GdNpO4 (space group P4/mmm) was studied in r2SCAN, where its E_hull equals 34 meV per atom.
SrIrPdAl5 (space group Imm2) was studied in r2SCAN, where its electric field gradient Vzz at Ir equals -2.71 ×10²¹ V/m² and its electric field gradient asymmetry η at the iridium nucleus equals 0.80.
Within r²SCAN with HSE06 band edges, N on O's site in Ca2TiSnSi2O10 (space group P-1) (site 2i at 0.1 0.68 0.87, in the growth that favours it most) is found to have a charge-state +2 formation energy (EF at the VB maximum) of -0.04 eV.
Within r2SCAN, MnRuP (space group Pm) is found to have a nearest-neighbour Mn–P distance of 2.20 Å and a nearest-neighbour Ru–P distance of 2.31 Å.
Na2AcOsO6 (space group P21/c) was studied in r2SCAN, where its electric field gradient Vzz at Os equals 10.8 ×10²¹ V/m², its electric field gradient asymmetry η at the osmium nucleus equals 0.67, its magnitude of CQ(Os) equals 225 MHz and its position of the highest-frequency peak in the osmium NQR spectrum equals 121 MHz.
Within r2SCAN, the 193Ir Mössbauer spectrum of Y3Ir2Si2 (space group Pbcm) is found to have an Ir quadrupole splitting of 5.33 mm/s, an electric field gradient Vzz at Ir of 34.4 ×10²¹ V/m² and an electric field gradient asymmetry η at the iridium nucleus of 0.17.
Within r2SCAN, an yttrium–yttrium defect pair (Y(Ge)–Y(Ge)) in α-quartz GeO2 (remark: Y_Ge–Y_Ge(-2) is lower with its parts further apart; Y_Ge–Y_Ge(-2) may not be converged) is found to have a metastable ε(2-/-) − Ev of 2.24 eV.
Within r²SCAN+rVV10, HgAuUTe3 (space group Cmcm) is found to have an electric field gradient Vzz at Hg of 4.80 ×10²¹ V/m², an electric field gradient asymmetry η at the mercury nucleus of 0.82, a magnitude of CQ(Hg) of 44.9 MHz, a position of the highest-frequency peak in the mercury NQR spectrum of 24.8 MHz, an electric field gradient Vzz at Au of -13.9 ×10²¹ V/m² and an electric field gradient asymmetry η at the gold nucleus of 0.69.
CaAuGa4 (space group Cmcm) was studied in r2SCAN, where its electric field gradient Vzz at Au equals 4.62 ×10²¹ V/m² and its electric field gradient asymmetry η at the gold nucleus equals 0.09.
Within r²SCAN+SOC, Fe2Ni (space group Immm) is found to have an anisotropy constant K of 0.82 MJ/m³, an E_MAE of 0.059 meV per magnetic atom, a μ₀H_a of 0.95 T, a κ (magnetic hardness) of 0.47 and an upper limit of the energy product of 933 kJ/m³.
Within r2SCAN, the 197Au Mössbauer spectrum of LaAuSn2 (space group Immm) is found to have an Au quadrupole splitting of 0.59 mm/s, an electric field gradient Vzz at Au of 5.50 ×10²¹ V/m² and an electric field gradient asymmetry η at the gold nucleus of 0.15.
Within r2SCAN, the 193Ir Mössbauer spectrum of MnIr2Zn (space group Fm-3m) is found to have an Ir quadrupole splitting of 0.17 mm/s, an electric field gradient Vzz at Ir of 1.13 ×10²¹ V/m² and an electric field gradient asymmetry η at the iridium nucleus of 0.00.
BiRhIrO6 (space group P42nm) was studied in r2SCAN, where its electric field gradient Vzz at Ir equals -14.7 ×10²¹ V/m², its electric field gradient asymmetry η at the iridium nucleus equals 0.70, its magnitude of CQ(Ir) equals 290 MHz and its position of the highest-frequency peak in the iridium NQR spectrum equals 156 MHz.
A lanthanum-on-barium antisite defect (La(Ba)) in Ba2LaTaO6 (space group P21/c) (defect formation energy minimized over growth conditions) was studied in r²SCAN with HSE06 band edges (remark: further charges may be stable), where its charge-state +1 formation energy (EF at the VB maximum) equals -3.34 eV and its charge-state -1 formation energy (EF at the VB maximum) equals 6.74 eV.
Within r²SCAN+rVV10, the 197Au Mössbauer spectrum of Na2MnAuBr6 (space group P1) is found to have an Au quadrupole splitting of -3.34 mm/s, an electric field gradient Vzz at Au of -31.0 ×10²¹ V/m² and an electric field gradient asymmetry η at the gold nucleus of 0.29.
Within r²SCAN with HSE06 band edges, interstitial zirconium (Zr(i)) in BaZrO3 (space group I4/mcm) (defect formation energy minimized over growth conditions) is found to have an energy of defect formation with the Fermi level at the gap centre of 0.38 eV.
Within r²SCAN+rVV10, Hg2CdBr6 (space group C2/m) is found to have an electric field gradient Vzz at Hg of -38.1 ×10²¹ V/m², an electric field gradient asymmetry η at the mercury nucleus of 0.13, a magnitude of CQ(Hg) of 357 MHz and a position of the highest-frequency peak in the mercury NQR spectrum of 179 MHz.
Within r²SCAN+rVV10, C5N2S3Cl3 (space group P21/c) is found to have an E_form of 0.13 eV atom⁻¹.
K2AuPO4 (space group P21/m) (at 300 K) was studied in r2SCAN, where its lattice component of thermal conductivity (κl) equals 1.2 W/mK, its κL (isotopically pure) equals 1.2 W/mK, its lattice thermal conductivity at a grain size of 100 nm equals 0.96 W/mK, its thermal diffusivity due to phonons equals 0.64 mm²/s and its heat-capacity-weighted relative anharmonic linewidth (% of phonon frequency) equals 4.5.
Within r²SCAN+rVV10, BaAuCmSe3 (space group Cmcm) is found to have an electric field gradient Vzz at Au of -8.85 ×10²¹ V/m² and an electric field gradient asymmetry η at the gold nucleus of 0.86.
Within r²SCAN+rVV10 shifted to the HSE06 gap, C7H9FO2 (space group C2/c) is found to have an Abbe's number of 12.
CrAl2 (space group Cmcm) was studied in r2SCAN, where its θCW equals -83 K.
Within r²SCAN+rVV10 with HSE06 band edges, carbon replacing oxygen (C(O)) in Te2SO7 (space group Pmn21) (4b position, fractional coordinates 0.24, 0.91, 0.87) (remark: further charges may be stable) is found to have a zero-phonon line (ZPL) for electron capture at q = +2 of 2.90 eV, a Franck–Condon shift for electron capture at charge +2 of 1.25 eV, a mean phonon energy ħω for electron capture at q = +2 of 47 meV, a lower bound on the electron–phonon coupling strength (Huang–Rhys S) for electron capture at defect charge +2 of 26.5, a classical barrier for nonradiative electron capture in the +2 charge state of 0.54 eV and a peak emission energy Eem for electron capture at charge +2 (if radiative) of 1.65 eV.
Within r2SCAN, the 193Ir Mössbauer spectrum of Ir2CuInB (space group P4/mmm) is found to have an Ir quadrupole splitting of -4.14 mm/s, an electric field gradient Vzz at Ir of -25.6 ×10²¹ V/m² and an electric field gradient asymmetry η at the iridium nucleus of 0.55.